First-principles data

With DFT (LDA), we obtain for zinc blende AlN with Be on 25% of the cation sites and Hf on 25% of the cation sites (stress-free, one quasi-random Al24Be12Hf12N48 cell) (remark: not checked against measurements) a unit-cell edge length a of 4.390 angstrom.

With DFT-r2SCAN, we obtain for magnesium and silicon co-doped Al0.75Sc0.25N, rocksalt phase, at 4.17% and 4.17% of the cation sites, respectively (cell and ions relaxed to zero stress, single Al32Sc12Si2Mg2N48 SQS cell) (remark: not checked against measurements) a unit-cell edge length a of 4.178 angstrom.

With DFT-HSE06, we obtain for polar orthorhombic (Pca21) HfO2 with Ba on 6.25% of the cation sites and W on 6.25% of the cation sites (stress-free, one quasi-random Hf28Ba2W2O64 cell) (remark: not checked against measurements) a unit-cell edge length a of 5.334 angstrom, a b-axis lattice parameter of 5.092 angstrom and a c-axis lattice parameter of 5.123 angstrom.

Calculations on Pca2₁ ZrO2 with 18.8% Tb on cation sites, compensated by vacancies on 4.69% of O sites (cell and ions relaxed to zero stress, single Zr26Tb6O61 SQS cell) with DFT-HSE06 (remark: not checked against measurements; the polar phase is strongly distorted; a more distorted form of the stress-free polar phase is lower) yield a unit-cell edge length a of 5.255 angstrom, a b-axis lattice parameter of 5.136 angstrom and a c-axis lattice parameter of 5.170 angstrom.

Calculations on wz-AlN with a cation-site Fe concentration of 25% (cell and ions relaxed to zero stress, single Al36Fe12N48 SQS cell) with DFT-PBEsol (remark: not checked against measurements; an electronic state is unsure) yield a unit-cell edge length a of 3.127 angstrom and a c-axis lattice parameter of 5.004 angstrom.

With DFT-PBEsol, we obtain for B3-type AlN with cation-site occupancies of 4.17% Be and 4.17% Zr (cell and ions relaxed to zero stress, single Al44Be2Zr2N48 SQS cell) (remark: not checked against measurements) a unit-cell edge length a of 4.388 angstrom.

Calculations on Lu2Ni2In (Cmmm) (with the a axis shorter than b) with RPBE yield a lattice parameter along the a axis of 3.9225 angstrom, a unit-cell parameter b of 14.1923 angstrom and a c-axis lattice parameter of 3.6466 angstrom.

With DFT-r2SCAN, we obtain for boron and yttrium co-doped AlN, rocksalt phase, at 8.33% and 8.33% of the cation sites, respectively (cell and ions relaxed to zero stress, single Al40B4Y4N48 SQS cell) (remark: not checked against measurements) a unit-cell edge length a of 4.159 angstrom.

Calculations on beryllium and silicon co-doped GaN, rocksalt phase, at 25% and 25% of the cation sites, respectively (cell and ions relaxed to zero stress, single Ga24Be12Si12N48 SQS cell) with DFT-PBEsol (remark: not checked against measurements) yield a unit-cell edge length a of 4.113 angstrom.

With DFT-PBEsol, we obtain for ZnO:Al with compensating cation vacancies, layered hexagonal with the layers fixed flat, cation-site fractions 4.17% Al and 2.08% vacant (cell and ions relaxed to zero stress, single Zn45Al2O48 SQS cell) a unit-cell edge length a of 3.402 angstrom and a c-axis lattice parameter of 4.467 angstrom.

Calculations on B3-type AlN with cation-site occupancies of 4.17% B and 4.17% La (cell and ions relaxed to zero stress, single Al44B2La2N48 SQS cell) with DFT-PBEsol (remark: not checked against measurements) yield a unit-cell edge length a of 4.394 angstrom.

Calculations on a perovskite (CaTiO3)_8 cell with 1 Ca missing and W occupying 1 of the Ti positions (most favorable arrangement found, cell and ions relaxed, space group P1, referred to pseudo-cubic axes a ≤ b ≤ c) with DFT-PBEsol (remark: not checked against measurements) yield a unit-cell edge length a of 3.804 angstrom, a unit cell parameter b of 3.807 angstrom, a c-axis lattice constant of 3.813 angstrom and a volume per formula unit of 55.20 Å3.

Calculations on layered hexagonal (held flat) AlN with Mg on 25% of the cation sites and Zr on 25% of the cation sites, with the dopants filling whole columns along c (fully relaxed Al24Mg12Zr12N48 supercell) with DFT (LDA) (remark: not checked against measurements) yield a unit-cell edge length a of 3.440 angstrom and a c-axis lattice parameter of 4.383 angstrom.

With DFT-PBEsol, we obtain for (Li, Y) co-doped layered hexagonal ZnO with 16.7% Li and 16.7% Y on the cation sites, layers held flat (cell and ions relaxed to zero stress, single Zn32Li8Y8O48 SQS cell) (remark: not checked against measurements) a unit-cell edge length a of 3.490 angstrom and a c-axis lattice parameter of 4.535 angstrom.

Calculations on (Zn, Hf) co-doped layered hexagonal Al0.75Sc0.25N with 8.33% Zn and 8.33% Hf on the cation sites, layers held flat (cell and ions relaxed to zero stress, single Al28Sc12Hf4Zn4N48 SQS cell) with DFT-PBEsol (remark: not checked against measurements) yield a unit-cell edge length a of 3.448 angstrom and a c-axis lattice parameter of 4.330 angstrom.

Calculations on perovskite KTaO3 with 4 Na for K in 8 formula units (one quasi-random cell, stress-free, space group Pmm2, pseudocubic axes a ≤ b ≤ c) with r²SCAN+rVV10 (remark: not checked against measurements; functionals give different space groups) yield a unit-cell edge length a of 3.947 angstrom, a unit cell parameter b of 3.948 angstrom, a c-axis lattice constant of 3.952 angstrom, a volume per formula unit of 61.57 Å3 and an average cation–anion–cation bond angle between linked octahedra of 170.0 °.